## (1 0 0) Nb2AlN3 surface (space group C2/m, No. 12), 4.7 Å thin film
DFT (PBEsol) results
calculated band gap: 0.00 eV

## (1 1 0) c-BAs surface, 15.2 Å thin film
HSE03 results
calculated band gap: 0.83 eV
experimental value: BAs (cubic, F-43m): band gap = 2.1 eV (single crystal, (110) face, approximate, interior of cleaved surface, p-type, possible tip-induced band bending, scanning tunnelling spectroscopy)